{"compound": "monoclinic HfO2", "space_group": "P21/c", "system": "In on Hf's site, charge -1, atom: Hf with 7 O at 1.99 to 2.27 Å, 3.9 Å from the defect", "method": "r2SCAN", "ground-state partial charge on hafnium from Bader analysis [e]": 2.63, "Bader charge difference Δq of Hf (defective minus pristine crystal) [e]": -0.02}